Formula & Symmetry & System & Theory & Remark & Result \\
\hline
monoclinic Ga2In2NAs3 & #8 & - & WC & doubtful: it includes the strain energy of another functional's geometry & formation energy -0.1 eV per atom \\
monoclinic ordered SrZr0.5Ti0.5O3 & #12 & -1.6% biaxial strain in the (001) plane & DFT-PBEsol & without LO-TO splitting & highest-frequency Γ mode without LO–TO splitting 822 cm^-1 \\